Calculated properties

CoWSi (Pnma, orthorhombic) was studied in PBE, where its density of states within about 0.4 eV of the Fermi level equals 0.688 states/eV per atom. An O atom occupying a N lattice site (O_N) in Zr3CN (R3c, rhombohedral) (substitution level 1/6) was studied in r2SCAN, where its density of states within about 0.4 eV of the Fermi level equals 0.559 states/eV per atom. Within r2SCAN, IrCoCuAl3 (P4mm) is found to have a density of states within about 0.4 eV of the Fermi level of 0.227 states/eV per atom, a spin polarisation near the Fermi level of 2.78 % and a largest spin moment on one atom of 0.742 μB. A neutral vacancy on the Se sublattice (V_Se) in NbTaS2Se2 (P-6m2, hexagonal) (24-atom host supercell) was studied in LDA (remark: doubtful), where its density of states within about 0.4 eV of the Fermi level equals 0.525 states/eV per atom. Within TPSS, FePtNi6 (Fm-3m) is found to have a density of states within about 0.4 eV of the Fermi level of 1.093 states/eV per atom, a spin polarisation near the Fermi level of -58.20 % and a largest spin moment on one atom of 3.007 μB. A neutral Mg-on-Zn antisite defect (Mg_Zn) in ZnAgMg2 (Fm-3m, cubic) (32-atom host supercell) was studied in PBE+D3(BJ), where its density of states within about 0.4 eV of the Fermi level equals 0.282 states/eV per atom. V substituting for Mo in MoRu3 (P63/mmc) (25% V) was studied in LDA, where its density of states within about 0.4 eV of the Fermi level equals 0.994 states/eV per atom. Ti substituting for Hf in HfMo2 (Fd-3m) (1 in 8) was studied in r2SCAN, where its density of states within about 0.4 eV of the Fermi level equals 0.526 states/eV per atom. NbTiCN (I-4m2, tetragonal) was studied in PBEsol, where its density of states within about 0.4 eV of the Fermi level equals 0.345 states/eV per atom and its energy of mixing from TiNbN2 and TiNbC2 in the P4/mmm structure equals -31.02 meV/atom. An Ag atom occupying a Pd lattice site (Ag_Pd) in PdTh (Pnma, orthorhombic) (substitution level 1/16) was studied in PBEsol, where its density of states within about 0.4 eV of the Fermi level equals 0.897 states/eV per atom. A P atom occupying a Se lattice site (P_Se) (site 2 of 4) in W3NbS4Se4 (P3m1, trigonal) (x_P = 25%) was studied in LDA (VWN) (remark: doubtful: the average over energy may be far from the value at the Fermi level itself, and can even change the other way), where its density of states within about 0.4 eV of the Fermi level equals 0.226 states/eV per atom. Ni4Pt6CoFe (I4/mmm, tetragonal) was studied in r2SCAN, where its density of states within about 0.4 eV of the Fermi level equals 0.897 states/eV per atom, its spin polarisation near the Fermi level equals -56.13 % and its largest spin moment on one atom equals 3.307 μB. Within PBE, MoO3 (molybdenum trioxide) (R-3m, rhombohedral) (remark: doubtful) is found to have a density of states within about 0.4 eV of the Fermi level of 0.188 states/eV per atom. Within PBE, SnHg3S4 (Cmmm, orthorhombic) is found to have a density of states within about 0.4 eV of the Fermi level of 0.234 states/eV per atom and a highest zone-centre vibration of the computed cell of 220.7 cm⁻¹. Within WC, a Mo atom occupying a Mn lattice site (Mo_Mn) in manganese aluminum boride MAB phase (x_Mo = 25%) is found to have a density of states within about 0.4 eV of the Fermi level of 0.582 states/eV per atom, a spin polarisation near the Fermi level of 22.32 %, a net spin moment of the cell of 0.926 μB and a largest spin moment on one atom of 0.538 μB. Al6La (P4/nbm, tetragonal) was studied in PBE, where its density of states within about 0.4 eV of the Fermi level equals 0.268 states/eV per atom. Within LDA, ordered Ta0.5Nb0.5C (R-3m, rhombohedral) is found to have a density of states within about 0.4 eV of the Fermi level of 0.334 states/eV per atom. Al substituting for In in LuAu2In (Fm-3m) (12.5% Al) was studied in LDA, where its density of states within about 0.4 eV of the Fermi level equals 0.366 states/eV per atom. Within WC, the neutral Sr self-interstitial (Sr_i) in Nb2SrBaO6 (P4/mmm, tetragonal) (30-atom host supercell) is found to have a density of states within about 0.4 eV of the Fermi level of 0.264 states/eV per atom. Within revPBE, ordered PdGe0.25Si0.75 (Pm, monoclinic) (biaxially strained by -3% in the ordered crystal's own (010) plane) is found to have a density of states within about 0.4 eV of the Fermi level of 0.266 states/eV per atom. Within PBEsol, a neutral vacancy on the Au sublattice (V_Au) in Al3AuLa (I4mm, tetragonal) (25-atom host supercell) is found to have a density of states within about 0.4 eV of the Fermi level of 0.350 states/eV per atom. Within r2SCAN, a neutral B vacancy (site 1 of 2) in Ir4ZnAlB4 (C2/m) (30-atom cell) (remark: doubtful: the average over energy may be far from the value at the Fermi level itself, and can even change the other way) is found to have a density of states within about 0.4 eV of the Fermi level of 0.187 states/eV per atom. MoTa2CN2 (Pm, monoclinic) was studied in r2SCAN, where its density of states within about 0.4 eV of the Fermi level equals 0.184 states/eV per atom. MnFeCo (I4mm) was studied in PBEsol (remark: doubtful), where its density of states within about 0.4 eV of the Fermi level equals 1.441 states/eV per atom, its spin polarisation near the Fermi level equals -13.73 % and its largest spin moment on one atom equals 1.351 μB. A Cd atom occupying a Mg lattice site (Cd_Mg) (site 3 of 3) in Al3Mg5 (C2, monoclinic) (x_Cd = 5%) was studied in LDA, where its density of states within about 0.4 eV of the Fermi level equals 0.408 states/eV per atom. A neutral vacancy on the W sublattice (V_W) in tetragonal tungsten disilicide (27-atom simulation cell, -0.5% equibiaxial strain parallel to (001)) was studied in PBEsol, where its density of states within about 0.4 eV of the Fermi level equals 0.166 states/eV per atom. Within PBEsol, a neutral C-on-Si antisite defect (C_Si) (site 2 of 4) in Si4CGe3 (R3m, rhombohedral) (32-atom host supercell) is found to have a density of states within about 0.4 eV of the Fermi level of 0.115 states/eV per atom. Within vdW-DF-cx, CuAl3 (C2/m) is found to have a density of states within about 0.4 eV of the Fermi level of 0.335 states/eV per atom. Within PBEsol, a Cu atom occupying a Pd lattice site (Cu_Pd) in CsCl-type PdMn (substitution level 1/16) is found to have a density of states within about 0.4 eV of the Fermi level of 0.613 states/eV per atom, a net spin moment of the cell of 0.000 μB and a largest spin moment on one atom of 3.746 μB. Within PBEsol, a Si atom occupying a P lattice site (Si_P) in SnCa2PCl3 (P4/mmm, tetragonal) (substitution level 1/4) is found to have a density of states within about 0.4 eV of the Fermi level of 0.102 states/eV per atom. Within PBE+D3(BJ), Ge7C (P-43m, cubic) is found to have a density of states within about 0.4 eV of the Fermi level of 0.125 states/eV per atom. In2CdPdLi4 (R3m, rhombohedral) was studied in PBE, where its density of states within about 0.4 eV of the Fermi level equals 0.342 states/eV per atom.